Simulation summary

formula  space group  functional  result
RbCeS2  #166  r²SCAN+rVV10  DOS effective mass md* of the conduction band 2.4 m_0; effective density of states for electrons at T = 300 K 9.2e+19 per cm³; energy separation to the next conduction band of the same spin 0.04 eV; separation between the spin-up and spin-down conduction band minima 0.16 eV; mh 35 m_0; density-of-states mass md* for holes 21 m_0
pyrochlore Hg2Ni2SF6  -  r²SCAN+U  DOS effective mass md* of the conduction band 0.44 m_0; effective density of states for electrons at T = 300 K 7.3e+18 per cm³; energy separation to the next conduction band of the same spin 2.29 eV; mh 2.2 m_0; density-of-states mass md* for holes 2.2 m_0; Nv at 300 K 8.4e+19 per cm³